Computed values

Crystal & Symmetry & System & Method & Remark & Result \\
\hline
amorphous Ga-Zn-O with Ga:Zn = 1:5 & - & O atom (neighbours Ga at 1.85 Å (which has 3 O), Zn at 1.95 Å (4 O), Zn at 1.95 Å (3 O); 2.36 Å from the defect) at an O vacancy holding one H (charge 0; as H on metal; the missing O was bonded to 1 Ga and 3 Zn; nearest metals Ga at 1.7 Å, Zn at 2.0 Å, Zn at 2.0 Å, Zn at 2.2 Å and Zn at 3.1 Å) & r²SCAN & not checked against measurements; a learned potential made the glass; this form is never the stable one in HSE06 & isotropic ¹⁷O hyperfine coupling -33.6 MHz; principal ¹⁷O hyperfine value (smallest in size) -24.5 MHz; principal ¹⁷O hyperfine value (middle in size) -24.7 MHz; principal ¹⁷O hyperfine value (largest in size) -51.5 MHz \\
coincidence interface of Si-terminated CoSi2(111) with Ru(0001) & - & commensurate 7:13 supercell, rotated 5.2°, with Ru strained 2%/2% & r²SCAN & not checked against measurements; an idealized interface & work of cleaving inside the CoSi2, leaving its interfacial layer attached 3.13 J/m² \\
LuZn12 & I4/mmm & cell and coordinates from the r²SCAN meta-GGA & r2SCAN with spin–orbit coupling & - & ballistic conductance per area (across the (001) plane) 0.598 ×10¹⁵ S/m²; ballistic conductance per area (across the (100) plane) 0.393 ×10¹⁵ S/m²; ballistic conductance per area (across the (110) plane) 0.412 ×10¹⁵ S/m²; ballistic conductance per area (across the (101) plane) 0.556 ×10¹⁵ S/m²; ballistic conductance per area (across the (111) plane) 0.529 ×10¹⁵ S/m² \\
vacant oxygen site to which H and F have been added near the boundary between an amorphous SiO2 film and the underlying amorphous InGaZnO4 (model #2) & - & at a depth of 5.7 Å in amorphous SiO2 from interface 1 & HSE & one site in one model; not checked against measurements & passivation reaction energy (negative if exothermic) exchanging atoms with H2 molecules and F2 molecules (Fermi level at mid-gap of amorphous InGaZnO4) -4.22 eV; passivation reaction energy (negative if exothermic) from HF (Fermi level at mid-gap of amorphous InGaZnO4) -1.31 eV \\
Σ9 (114)[1-10] symmetric tilt grain boundary in diamond-cubic Ge & - & - & HSE & not checked against measurements; a lower structure may exist; may depend on the cell's size; the boundary is a wide layer & work of separation 1.99 J/m² \\
(2×1)-reconstructed Si(100) surface with one Si–OH and one Si–H per dimer, all Si–OH on the same side of the row & - & O atom (in CO2; bonded to C, and to Si of the surface) of reacted CO2 (inserted into a surface Si-Si bond), surface coverage 0.85 nm⁻² & r2SCAN+rVV10 & other products may be lower & bond length O-C 1.36 Å; bond length O-Si (to the surface) 1.68 Å; height above the adsorbate-free surface's top heavy atom -0.5 Å \\
m-ZrO2(-111) hydroxylated with 4.5 bridging OH nm⁻² & - & reaction O-H* + MoO2Cl2 → O-MoO2Cl* + HCl at a full inhibitor layer of (dimethylamino)trimethylsilane (bound by SiMe3(NMe2) + H* → SiC3H9* + C2H7N; 3.0 per nm²), less one molecule per cell,, 10 Pa gas pressure, 1.33 nm² cell & transition-state theory on rev-vdW-DF2//r2SCAN+rVV10 & not checked against measurements; from a constrained structure, not a true saddle; the products lie above the transition state; with estimated vibrations & log10 of the net rate per site in s⁻¹, ignoring competing reactions (250 °C) 4.2; log10 of the net rate per site in s⁻¹, ignoring competing reactions (400 °C) 4.2; log10 of the net rate per site in s⁻¹, ignoring competing reactions (550 °C) 4.1 \\
amorphous In-Zn-O with In:Zn = 1:5 & - & O atom (neighbours Zn at 2.00 Å (which has 4 O), Zn at 2.01 Å (4 O), In at 2.14 Å (5 O), In at 2.21 Å (4 O); 2.61 Å from the defect) at an O vacancy (charge +1; the missing O was bonded to 2 In and 2 Zn; nearest metals In at 2.0 Å, Zn at 2.1 Å, In at 2.5 Å, Zn at 2.6 Å and Zn at 3.4 Å) & LAK on r2SCAN geometries & not checked against measurements; a learned potential made the glass; it may ionize in a larger cell; this form is never the stable one in HSE06 & isotropic ¹⁷O hyperfine coupling -67.5 MHz; principal ¹⁷O hyperfine value (smallest in size) -56.8 MHz; principal ¹⁷O hyperfine value (middle in size) -57.1 MHz; principal ¹⁷O hyperfine value (largest in size) -88.7 MHz \\
Al3Zr & I4/mmm & random distribution of zirconium vacancies, D0_23 structure, 2.9 defects per 100 lattice sites, i.e. 12% of the Zr sublattice & LDA on PBEsol geometries & - & density of states at the Fermi level 0.28 states/(eV atom) \\
gas-phase dissociative ionization e⁻ + Me2SO2 → CH3SO2CH2 + H⁺ + 2 e⁻ & - & parent molecule: dimethyl sulfone & r2SCAN-D4//ωB97X-D3(BJ) & not checked against measurements & thermochemical threshold energy at 0 K 17.82 eV \\
gas-phase reaction AlMe2(acac) → AlMe(acac) + Me & - & acac: acetylacetonato & PBE0-D3(BJ) & not checked against measurements & bond dissociation enthalpy at 298 K 354.0 kJ/mol; reaction entropy at 298 K and 1 bar 161 J/(mol K) \\
a-InGaZnO4 & - & Zn atom (bonded to 4 O; to 5 O without the defect; 2.41 Å from the defect) at interstitial H (charge -1; as a hydroxyl; nearest metals Zn at 2.4 Å, Zn at 2.4 Å, Zn at 2.4 Å, Zn at 2.9 Å and Zn at 3.0 Å) & r²SCAN & such values missed their lab check; a learned potential made the glass; metals trap two of the electrons, and in HSE06 such forms are almost never as stable as charge +1; includes a lasting rearrangement of the glass; the sign means little, as η is near 1 & quadrupole coupling C_Q of ⁶⁷Zn -16.3 MHz; field-gradient asymmetry η 0.95 \\
carbon interstitial (C_i) in the vicinity of the SiO2–4H-SiC(1-100) interface & - & 0.9 Å into the 4H-SiC from interface 1, bonded to 3 C at charge +2, bonded to 3 C + 1 Si at charge -4 & HISS & one site in one model; includes a wider rearrangement of the stack; the defect moves or rebonds away from this site; the same calculation in HSE06 missed its lab check & transition level above valence band of 4H-SiC (+2/+1) 0.79 eV; transition level above valence band of 4H-SiC (+1/0) 2.01 eV \\
Si2Cl6/r-SnO2(110) (clean) & - & associative (non-dissociative) adsorption at 0.78 nm⁻² & HSE06-D3//r2SCAN+rVV10 & not checked against measurements; depends on the slab's thickness; at best metastable, as a reacted form is lower in r2SCAN+rVV10 & adsorption energy (negative if bound) -1.19 eV \\
α-cristobalite SiO2(101) with 4.9 single silanols per nm² & - & etch step (*CH2)(*O)2SiF + HF(g) + H2O(g) → (*CH2)(*O)SiF2 + *OH + H2O(g) (HF breaking the Si-O back bond, with H2O as the proton's relay; CH2 in place of one of the site's O neighbours), 1.63 nm² cell & rev-vdW-DF2//r2SCAN+rVV10 & r2SCAN+rVV10 missed its lab check on barriers & activation barrier (from the adsorbed state) 1.34 eV; transition-state energy (relative to the separated reactants) 0.13 eV; reverse barrier (from the adsorbed products) 0.37 eV \\
gaseous Rh(C2H4)Cp & - & - & ωB97X-D3(BJ) & - & dipole moment 0.88 D \\
m-HfO2 & - & point defect Cr(Hf), charge 0, spin 1, about C1 symmetry, nucleus: Cr with 6 O at 1.80 to 2.28 Å, part of the defect and with the most spin & r2SCAN on HSE06 geometries & - & net spin on the atom (in its Voronoi cell) 2.034 electrons \\
the aqueous cleavage of the Si-N bond of Si(NH2)3-N(SiH3)2 (a cluster model of silicon nitride) by H2SO4 & - & 3 further explicit waters, etchant at 1 mol/L, its parts already together, associative path & ωB97M-V/SMD//B3LYP-D4 & this method missed its lab check & electronic energy of the reactant complex relative to the separated reactants -96.5 kJ/mol; electronic energy of the first transition state relative to the separated reactants (Si-O forms) -89.0 kJ/mol; electronic energy of the first intermediate relative to the separated reactants (adduct) -119.0 kJ/mol; electronic energy of the second transition state relative to the separated reactants (H transfer) -117.5 kJ/mol; electronic energy of the second intermediate relative to the separated reactants (adduct) -169.4 kJ/mol; electronic energy of the third transition state relative to the separated reactants (H transfer) -160.1 kJ/mol \\
Pca2_1 Hf0.5Zr0.5O2 (001) slab in vacuum (6 cation layers) & - & each surface takes up 1 HCl per 26 Å² cell, polar direction c, Hf and Zr ordered in alternate layers, face polarities refer to the film as cut & r2SCAN+rVV10 & not checked against measurements; the film left that phase as it relaxed, and what it became depends on the search & excess energy per surface area (mean of both faces, relative to the crystal and free HCl at 0 K) 0.878 J/m²; energy relative to the bulk monoclinic (P21/c) phase and free HCl at 0 K 280.8 meV per cation \\
cyclo[CCCHCHCH]* + * → cyclo[CCCCHCH]* + H* on IrAl(110) (Al/Ir-terminated) & - & - & optB88-vdW//rev-vdW-DF2 & not checked against measurements & reaction energy (each species adsorbed separately) 1.35 eV \\
amorphous indium gallium zinc oxide with an atomic ratio of In:Ga:Zn = 2:1:3 & - & O atom (bonded to 2 In, 1 Ga and 1 Zn; 3.06 Å from the defect) at an O vacancy (charge +2; the missing O was bonded to 1 In, 1 Ga and 2 Zn; nearest metals Zn at 2.1 Å, Zn at 2.2 Å, In at 2.4 Å, Ga at 2.5 Å and In at 3.0 Å) & LAK on r2SCAN geometries & such values missed their lab check; a learned potential made the glass & quadrupole coupling C_Q of ¹⁷O 3.05 MHz \\
fcc Cu(221) with a flat, clean surface & - & primitive surface cell & r2SCAN + Boltzmann transport & this method missed its lab check & diffuseness 1 - p of electron scattering (share of drift momentum lost, 0 if specular) 0.322; added resistivity times thickness per surface of a thick film (averaged over current directions) 3.95 μΩ cm nm; added resistivity times thickness per surface of a thick film (current along [1-10]) 1.69 μΩ cm nm; added resistivity times thickness per surface of a thick film (current along [11-4]) 6.22 μΩ cm nm; diffuseness 1 - p of electron scattering (share of drift momentum lost, 0 if specular) (before relaxation) 0.320; added resistivity times thickness per surface of a thick film (if it were fully diffuse) 12.28 μΩ cm nm \\
aqueous-phase Si–O bond scission by HF + H3O⁺ in the SiO2 model cluster Si(OH)3-OSi(OH)3 & - & 3 additional explicit water molecules, 1 M preassociated etchant, associative pathway & ωB97M-V/SMD//B3LYP-D4 & this method missed its lab check; in ωB97M-V/SMD it lies below a neighboring minimum, so is no barrier from that side & Gibbs energy of the fourth transition state relative to the separated reactants (Si-O breaks, 25 °C) 31.5 kJ/mol \\
ZrTe & P-6m2 & r2SCAN structure & LAK + Boltzmann transport with a constant mean free path & the same calculation in r2SCAN missed its lab check; its Fermi surface is small, so slight doping could change this greatly; a component's sign depends on the scattering that is assumed & ordinary weak-field Hall coefficient at 295 K (negative if electron-like) (field along a) 153 ×10⁻¹⁰ m³/C; ordinary weak-field Hall coefficient at 295 K (negative if electron-like) (field along c) 0.026 ×10⁻¹⁰ m³/C; ordinary weak-field Hall coefficient at 295 K (negative if electron-like) (averaged over directions) 102 ×10⁻¹⁰ m³/C \\
near-interfacial H_i defect in an a-Al2O3/a-SiO2 stack & - & 3.6 Å deep in the amorphous SiO2 measured from interface #2, number of bonds: 1 to O for charge +1 e, 1 to Si for charge -1 e & HSE & one site in one model; shallow levels aren't counted & stable charge with the Fermi level at the VBM of amorphous Al2O3 1 e; stable charge with the Fermi level at the CBM of amorphous Al2O3 -1 e \\
the reaction SiBr3Cl* → SiBr2Cl* + Br* on Si-terminated NbSi2(10-12) & - & - & rev-vdW-DF2 & this method missed its lab check & activation barrier from the adsorbed reactant 0.27 eV; energy of the transition state relative to the gas-phase reactant -0.23 eV \\
isolated neutral Al–In atom pair & - & most stable electronic state found & scalar-relativistic r2SCAN & - & highest occupied orbital energy (0.5 Å apart) -6.05 eV; highest occupied orbital energy (0.6 Å apart) -6.02 eV; highest occupied orbital energy (0.7 Å apart) -6.45 eV; highest occupied orbital energy (0.8 Å apart) -6.52 eV; highest occupied orbital energy (0.9 Å apart) -5.56 eV; highest occupied orbital energy (1 Å apart) -5.30 eV \\
the gas-phase dissociative electron attachment e⁻ + WO2H → W(O)H + O⁻ & - & - & CCSD(T)//ωB97X-D3(BJ) & not checked against measurements; some of this molecule's thresholds have a large triples correction & thermochemical threshold energy at 0 K 5.98 eV \\
gas-phase dissociative ionization e⁻ + GaPhCl2 → GaPhCl⁺ + Cl + 2 e⁻ & - & - & PBE0-D3(BJ)//ωB97X-D3(BJ) & not checked against measurements & thermochemical threshold energy at 0 K 11.14 eV \\
Ni2Al3 & P-3m1 & 0.2 at.% Al-rich & PBEsol + transition-state theory with r2SCAN vibrations & the same calculation in r2SCAN missed its lab check on diffusion in compounds; leaves out a mechanism that could be faster; a lower path may exist & Arrhenius activation energy at 300 °C of the net-transport (not tracer) diffusivity of whole formula units (in the basal plane) 2.88 eV; log10 of the net-transport (not tracer) diffusivity of whole formula units in cm²/s at 100 °C (in the basal plane) -41.5; log10 of the net-transport (not tracer) diffusivity of whole formula units in cm²/s at 300 °C (in the basal plane) -28.2; log10 of the net-transport (not tracer) diffusivity of whole formula units in cm²/s at 400 °C (in the basal plane) -24.4 \\
4H-SiC & P63mc & Ir on Si's site, 4H polytype, hexagonal (h) Si site, charge +1, no free-carrier scattering, averaged over directions & HSE06 (partly with r2SCAN force constants) + T-matrix and Boltzmann transport & the same calculation in r2SCAN missed its lab check on dopants that give free carriers; the defect's scattering is probably a little low; from a small supercell, whose images affect the defect strongly & threshold defect concentration (lowering the lattice thermal conductivity at 300 K by 10%) 1.1e+18 cm⁻³; threshold defect concentration (lowering the lattice thermal conductivity at 300 K by 50%) 3e+19 cm⁻³ \\
IrSi & Pnma & (100) surface, outer planes as cut: Si/Si/Ir2/Si at depths of 0.0/0.7/1.8/2.8 Å, axes: 5.6 × 3.3 × 6.3 Å & r2SCAN+rVV10//rev-vdW-DF2 & not checked against measurements & surface energy (at mid-range chemical potentials) 2.75 J/m2 \\